DFT-r2SCAN predicts that a Ni6Mo2P3(001) slab (Pmmn) (spin-unpolarized) has a γ_surf of 1.99 J/m2.
DFT-r2SCAN gives a TiHf2O6(011) slab (P2_1/c) a γ_surf of 1.43 J/m2.
DFT-r2SCAN gives a BiPdLa(100) slab (F-43m) (remark: may be polar) a γ_surf of 0.85 J/m2.
r²SCAN+rVV10 predicts that a Zr5SiSb3(10-10) slab (P6_3/mcm) has a γ_surf of 1.43 J/m2.